Formula; Space group; Method; Remark; E_f [eV per atom]
RuCoPtCu; P4mm; SevenNet-0 (machine-learned potential); -; 0.06
hexagonal Al2Ni7Ge2; P-6m2; vdW-DF; doubtful: it includes the strain energy of another functional's geometry; -0.28
post-perovskite CoNaF3; -; GGA-PBE; -; -2.12
Ni3Ag2Cu; P3m1; GGA-PBE; -; 0.20
monoclinic NiHfGe2Si2; C2; GGA-PBE; doubtful: it includes the strain energy of another functional's geometry; -0.05
elpasolite ScNaRb2F6; -; GGA-PBEsol; -; -3.32
In3GaN2As2; Pmm2; GGA-PBEsol; -; 0.04
Sn2GeSiO8; Cmm2; DFT-LDA; doubtful: it includes the strain energy of another functional's geometry; -2.22
trigonal Mo2TiS3Se3; P3m1; SevenNet-l3i5 (machine-learned potential); doubtful: it includes the strain energy of another functional's geometry; -0.85
cubic Ca3CS; Pm-3m; PET-OMat-S (machine-learned potential); -; -0.51
PbGe2C; P3m1; r2SCAN+rVV10; -; 0.55
hexagonal NiBe3KF9; P-6c2; PBE+U; -; -3.27